{"formula": "Mn2GeI6", "case": "neutral Mn-on-Ge antisite in a sheet, 36-atom cell", "xc": "r2SCAN+rVV10", "remark": "not the ground state", "E_vac − E_CBM [eV]": 3.7}
{"formula": "Ca5Ag4Zn", "sg": "P4/mmm", "xc": "r2SCAN+rVV10", "calculated energy band gap [eV]": 0.0}
{"formula": "cordierite (Al4Mg2Si5O18)", "case": "neutral V_Al defect (site 2 of 2), 58-site supercell", "xc": "DFT (LDA)", "net spin magnetic moment per cell [μ_B]": 2.998, "highest spin magnetic moment among all atomic sites [μ_B]": 0.642}
{"formula": "In8PdY2", "sg": "P4/mmm", "case": "Ag_In defect (site 1 of 3), 1 of 24 replaced", "xc": "DFT (r2SCAN)", "average DOS within approximately ±0.4 eV of the Fermi level [states/eV per atom]": 0.343}
{"formula": "hexagonal vanadium diboride(10-11)", "case": "11.7 Å thin film", "xc": "r2SCAN+D3(BJ)-ATM", "workfunction [eV]": 4.7, "measured": "VB2 (P6/mmm): work function = 4.03 eV (298 K)"}
{"formula": "Li2TeF6", "sg": "P-31m", "xc": "DFT (r2SCAN)", "Debye temperature from elastic constants [K]": 427.1}
{"formula": "NiMnSrAs2(100)", "sg": "I-4m2", "case": "8.0 Å thin film", "xc": "SevenNet-l3i5 (machine-learned potential)", "surface energy σ [J m-2]": 0.6}
{"formula": "RhPd6Ni", "sg": "P4/mmm", "case": "Cu substituting for Rh, 1 in 4", "xc": "DFT-PBEsol", "cell parameter a [Å]": 3.817, "cell parameter along the c axis [Å]": 7.653, "⟨d⟩ from the doped site to its 12 NNs [Å]": 2.707, "relative change in mean atomic volume [%]": -0.431}